DFT-PBEsol run on Si(100)-(2×1) with 0.5 ML NH2 and 0.5 ML H (one of each on every dimer, NH2 all on one side of the row), band of the bend of NH bonded to Hf and Si (the higher in wavenumber of 2 such; one mode per cell) at the reacting site after the step N-H* + HfCl4 → N-HfCl3* + HCl, 1.2 nm² surface cell (remark: the product may have lower forms) finished: harmonic wavenumber = 954 cm⁻¹